compound  symmetry  system  method  remark  result
Hf$_{3}$Sb (hafnium antimonide)  I$\bar{4}$  -  HSE03  -  DOS near E$_{F}$ (about ±0.4 eV) 0.522 states/eV per atom
Mn-Fe-Co compound Mn$_{3}$Fe$_{2}$Co$_{2}$  R$\bar{3}$m  (10$\bar{1}$1) face, 10.5 Å film  GGA-PBEsol  doubtful  computed band gap E$_{g}$ 0.0 eV
wolframite-type MgMoO$_{4}$  -  In$_\text{Mo}$ defect, 1 in 4  r²SCAN  -  computed energy of the lowest unoccupied state relative to the highest occupied state 0.612 eV
Hf6CN  P-31c  Ti substituting for Hf, 1 in 24  optB88-vdW  doubtful: it includes the strain energy of another functional's geometry  substitution energy 0.1 eV
Ba-Pd-Al compound BaPd$_{2}$Al$_{3}$  P6/mmm  Cu$_\text{Pd}$ defect, 1 in 12  r²SCAN  -  DOS near E$_{F}$ (about ±0.4 eV) 0.574 states/eV per atom
CaB2SiO6  R-3  -  GGA-PBEsol  -  ε$_{∞}$ (isotropic average) 3.178; long-wavelength refractive index n$_{∞}$ averaged over polarisation directions 1.783
Pt-In compound Pt$_{5}$In  P$\bar{6}$2m  Co$_\text{Pt}$ defect (next to 3 In and 9 Pt), 20% Co  mTASK  -  DOS near E$_{F}$ (about ±0.4 eV) 0.679 states/eV per atom; spin polarization around the Fermi energy -34.76 %; total spin moment m$_{s}$ of the cell 2.312 μB; maximum atom-resolved spin moment 2.242 μB
Al$_{3}$Ga$_{2}$NP$_{4}$  P1  -  r²SCAN  -  energy relative to the composition-weighted average of Al$_{5}$NP$_{4}$ and Ga$_{5}$NP$_{4}$ in their I$\bar{4}$ forms -22.31 meV atom⁻¹
Co-Cu-Sn compound CoCuSn$_{2}$  P$\bar{3}$m1  (10$\bar{1}$0) face, 3.4 Å film  LDA  doubtful: it includes the strain energy of another functional's geometry  E$_{surf}$ 1.5 J/m^2
CuZn2Al  I4/mmm  -  r²SCAN  -  DOS near E$_{F}$ (about ±0.2 eV) 0.305 states/eV per atom; mean Fermi velocity ⟨v$_{F}$⟩ 11.30 10⁵ m/s
Al$_{3}$BNP$_{3}$  Cm  (010) face, 3.5 Å film  HSE12  -  CBM depth below vacuum 3.1 eV
NaRuBi$_{2}$O$_{6}$ (sodium ruthenium bismuth oxide)  P2$_{1}$/c  -  SevenNet-l3i5 (machine-learned potential)  not the ground state  ΔH$_{f}$ -1.2 eV/atom
Mg-Nb-Pd compound Mg$_{2}$NbPd$_{3}$  P4/mmm  (110) face, 6.2 Å film  GGA-PBEsol  -  DOS near E$_{F}$ (about ±0.2 eV) 0.555 states/eV per atom
Sc-Ir-Ni compound Sc$_{3}$Ir$_{2}$Ni  P4/mmm  (101) face, 12.0 Å film  PET-OMat-S (machine-learned potential)  -  E$_{surf}$ 1.8 J/m^2
Nb2MoW3Cr2N4  I4mm  -  SCAN+rVV10  doubtful: it includes the strain energy of another functional's geometry  ΔH$_{f}$ -0.6 eV/atom
Co-Au-Cu-Sn compound CoAu$_{2}$Cu$_{3}$Sn$_{6}$  P3m1  V$_\text{Sn}$ (q = 0) defect (site 3 of 6), 36-atom cell  GGA-PBEsol  -  DOS near E$_{F}$ (about ±0.4 eV) 0.460 states/eV per atom